Formula; Space group; System; Theory; Remark; Highest zone-center phonon frequency [cm⁻¹]
HgAg2SiSe3Te; Cm; ε_biax = +0.75% in the (001) plane; r2SCAN; without LO-TO splitting; 396
Ga2Al2SbAs3; Pmm2; ε_biax = +1.5% in the (001) plane; MACE-MPA-0+D3(BJ) (machine-learned potential); without LO-TO splitting; 342
AlIrMo3Nb3; R3; -; PBEsol; without LO-TO splitting; 325
NbV4; R-3m; pressurized to 12 GPa; PET-OMAD-S (machine-learned potential); without LO-TO splitting; 261
PdTa; P4/nmm; -; r2SCAN; without LO-TO splitting; 197
HfSc2Te4; Cmmm; +2% biaxial (001) strain at constant perpendicular cell length; PBEsol; without LO-TO splitting; 221
Mg2Ba2SeS3; Pmm2; under uniaxial strain of +2% in the [001] direction; PBEsol; without LO-TO splitting; 348
TaNbAl6; P4/mmm; -; PET-OMat-S (machine-learned potential); without LO-TO splitting; 339
NiBaO2; Cmcm; strained +2.4% in shear between [001] and [010]; PET-OMat-S (machine-learned potential); without LO-TO splitting; 540
SnIn2Au; I-4m2; -; PET-OMat-S (machine-learned potential); without LO-TO splitting; 114
CuAu; P6/mmm; -; SOGGA; without LO-TO splitting; 260
MgSrOTe; P6_3mc; -; vdW-DF2; without LO-TO splitting; 616